Calculated properties

Q: What does PBE0-D3(BJ) give for the gas-phase reaction Mo(CO)5(NCMe) → Mo(CO)4(NCMe) + CO (NCMe: acetonitrile)?
A: The d(Mo-C) to the leaving ligand in the reactant is 2.043 Å, the total Wiberg-Mayer bond index to the leaving ligand is 0.82, the relaxed bond stiffness (inverse compliance) of the bond being cleaved is 203 N/m, the net Bader charge on the leaving group in the reactant is -0.26 e and the electronic bond dissociation energy without fragment relaxation is 188 kJ mol⁻¹.

Task: estimate the PBE0-D3(BJ) result for the gas-phase reaction Mo(C6H6)2 → Mo(C6H6) + C6H6.
Answer: d(Mo-C) to the leaving ligand in the reactant 2.266 Å, total Wiberg-Mayer bond index to the leaving ligand 2.04, net Bader charge on the leaving group in the reactant -0.47 e and electronic bond dissociation energy without fragment relaxation 386 kJ mol⁻¹

Task: estimate the PBE0-D3(BJ) result for the gas-phase reaction Mo(CF3)Cl5 → MoCl5 + CF3.
Answer: d(Mo-C) to the leaving ligand in the reactant 2.244 Å, total Wiberg-Mayer bond index to the leaving ligand 0.66, relaxed bond stiffness (inverse compliance) of the bond being cleaved 137 N/m, net Bader charge on the leaving group in the reactant -0.22 e and electronic bond dissociation energy without fragment relaxation 100 kJ mol⁻¹